Computed values

According to r2SCAN meta-GGA, Lu2Co3B6 [Cmmm] has a V/N of 10.0 Å^3/atom. According to r2SCAN meta-GGA, the radium manganese arsenide RaMn2As2 [#139] (remark: without scattering by spins) has a BTE-calculated LTC along the a axis at room temperature using r2SCAN of 4.28 W/m·K, a κL along b at room temperature (r2SCAN, phonon BTE) of 4.28 W/m·K, a lattice thermal conductivity along [001] at room temperature obtained by solving the BTE with r2SCAN force constants of 2.60 W/m·K, a Tr(κL)/3 of the isotopically pure material at room temperature (BTE, r2SCAN functional) of 3.72 W/m·K and a LTC in the direction of easiest heat flow at room temperature from the phonon Boltzmann equation at the r2SCAN level of 4.28 W/m·K.